Simulation summary

Ca4Ag3Sn (R-3m) / r²SCAN / free-carrier plasma energy without interband screening 4.20 eV / minimum unscreened plasma energy over polarizations 4.14 eV / lowest plasmon frequency 10.64 eV / localised surface plasmon Q factor (−ε1/ε2) for 633 nm light 1.1 / solar energy absorption of an opaque layer 37 % / luminous transmittance of a 10 nm thick film 51 %
CaLaPd₄Ga₂ intermetallic (P6̄m2) / r²SCAN / free-carrier plasma energy without interband screening 5.15 eV / minimum unscreened plasma energy over polarizations 4.13 eV / lowest plasmon frequency 11.15 eV / localised surface plasmon Q factor (−ε1/ε2) for 633 nm light 0.62 / solar energy absorption of an opaque layer 37 % / luminous transmittance of a 10 nm thick film 45 %